Computed values

We ran r2SCAN+D3(BJ) on Sn3GeS4Se4 (Pm) and found that its heat of formation is -0.44 eV atom⁻¹.
When In substituting for Co in CoGa2S4 (I-4) (20% In) is calculated with LDA, the total spin moment m_s of the cell is 11 μ_B and the largest local magnetic moment (spin contribution) is 1.995 μ_B.
When substitutional Ag on the Pd site in RaPdO3 (P6_3mc) (1 of 6 replaced) is calculated with PBEsol (remark: doubtful: the cell isn't fully relaxed), the ΔE_sub is 2.63 eV.
When Y5BiSc2O12 (P1) is calculated with PBEsol, the cell volume per atom is 14.1 Å3/atom.
We ran SevenNet-0 (machine-learned potential) on a neutral Pt vacancy in Pt6Ga8Si (R-3) (30-atom cell, from the pure elements) (remark: doubtful: it relaxed to a cell whose proportions differ from the given one's by over 8%) and found that its defect formation enthalpy ΔH_f is 1.70 eV.
When PuGa2 (Fd-3m) is calculated with HSE06, the magnetization M is 1.94 μB/atom.
We ran PBEsol+DMFT on FeVP2O8F2 (P-1) and found that its max. long-lived d moment (PM state) is 4.696 μ_B and its highest instantaneous on-site magnetic moment of the d electrons is 4.725 μ_B.
We ran PBEsol on Ni substituting for Hg in HgTe (F-43m) (1 in 16) (remark: doubtful: the moment doesn't fit the electron count, so bands are partly filled on this k-mesh) and found that its total spin moment m_s of the cell is 0.963 μ_B and its largest local magnetic moment (spin contribution) is 0.470 μ_B.
We ran PBEsol on the (10-11) surface of LiCo6Ge6 (P6/mmm) (7.5 Å film) and found that its surface formation energy is 1.84 J/m2.
We ran HSE06 on the (010) facet of Li3AlGa2O6 (Cm) (film 9.2 angstroms in thickness) and found that its average nearest-neighbor distance is 1.779 Å, its slab thickness between the outermost nuclei is 8.235 Å and its shortest interatomic contact is 1.690 Å.
When Ti2Nb2CN3 (P4/mmm) is calculated with PBEsol, the electronic DOS in a window of about ±0.4 eV centered on the Fermi energy is 0.428 states/eV per atom.
When substitutional Cu on the Ni site in L12 MnNi3 (1 of 24 replaced) is calculated with r2SCAN, the electronic DOS in a window of about ±0.4 eV centered on the Fermi energy is 0.646 states/eV per atom, the spin polarization near E_F is -28.40 %, the total spin moment m_s of the cell is 44.01 μ_B and the largest local magnetic moment (spin contribution) is 3.635 μ_B.